[scalar-relativistic r²SCAN] an isolated pair of neutral Na and Sr atoms, lowest electronic state found, the interaction energy over the bare nuclei's repulsion (remark: not checked against measurements): screening function at an interatomic distance of 0.2 Å = 0.266, screening function at an interatomic distance of 0.25 Å = 0.208, screening function at an interatomic distance of 0.3 Å = 0.163, screening function at an interatomic distance of 0.35 Å = 0.130, screening function at an interatomic distance of 0.4 Å = 0.105, screening function at an interatomic distance of 0.45 Å = 0.0873
[optB86b-vdW on r²SCAN geometries] W2C (P-31m), interstitial Mo (remark: not checked against measurements): Mo defect formation energy (reference: elemental bulk Mo) = 5.62 eV
[r2SCAN] InGaZnO4 (amorphous, quench rate = 270 K/ps), O atom (bonded to 1 In, 1 Ga and 1 Zn; 2.85 Å from the defect) at an O vacancy holding one H (charge +1; as H on metal; the missing O was bonded to 1 In, 1 Ga and 2 Zn; nearest metals Ga at 1.9 Å, Zn at 2.4 Å, Zn at 2.5 Å, In at 2.8 Å and Ga at 3.3 Å) (remark: not checked against measurements; a learned potential made the glass; without the cell's charged background, about 0.2 eV higher per unit of positive charge; with the core hole its sign may differ): O 1s binding energy shift in the initial-state approximation, relative to the O mean in the pristine film = 0.06 eV, initial-state O 1s core-level shift (CLS) from the same atom's binding energy in the pristine structure = 0.01 eV
[HSE06] monoclinic HfO2, Fe substitutional on Hf (FeHf), charge 0, spin 2, about C1 symmetry, nucleus: O with 3 Hf at 2.09 to 2.19 Å and 1 Fe at 2.26 Å, 2.26 Å from the atom with the most spin (remark: the ground state is unsure): principal component of A(¹⁷O) with the smallest absolute value = -7.51 MHz, ¹⁷O principal hyperfine coupling constant (middle by magnitude) = -7.83 MHz, principal component of A(¹⁷O) with the largest absolute value = -16.8 MHz, A_iso^core(¹⁷O) = 1.97 MHz